compound, symmetry, system, theory, remark, result
diamond (carbon), -, "iron interstitial, neutral, 2 unpaired electrons", DFT (PBEsol), "from a small supercell, whose images affect the defect strongly", on-site force constant of Fe along the softest direction 40.9 eV/Å²; intermediate principal on-site spring constant k_mid of iron 48.7 eV/Å²; on-site IFC of Fe (stiffest axis) 68.1 eV/Å²
β-silicon nitride, #176, "iron at the silicon position, charge -1, 5 unpaired electrons", HSE06 hybrid DFT, its small supercell probably lowers the symmetry, on-site force constant of Fe along the softest direction 21.1 eV/Å²; intermediate principal on-site spring constant k_mid of iron 23.6 eV/Å²; on-site IFC of Fe (stiffest axis) 27.9 eV/Å²
cubic boron arsenide, #216, "iron at the boron position, charge +1", HSE06 hybrid DFT, "from a small supercell, whose images affect the defect strongly", on-site IFC of Fe (isotropic) 21.1 eV/Å²
beta-gallium oxide, #12, "iron at the gallium position, octahedral Ga site, neutral, 5 unpaired electrons", HSE06 hybrid DFT, -, on-site force constant of Fe along the softest direction 13.2 eV/Å²; intermediate principal on-site spring constant k_mid of iron 17.7 eV/Å²; on-site IFC of Fe (stiffest axis) 19.2 eV/Å²
4H-silicon carbide, #186, "iron at the silicon position, 4H polytype, hexagonal (h) Si site, charge -1, 5 unpaired electrons", HSE06 hybrid DFT, -, on-site force constant of Fe along the softest direction 18.1 eV/Å²; intermediate principal on-site spring constant k_mid of iron 18.6 eV/Å²; on-site IFC of Fe (stiffest axis) 18.6 eV/Å²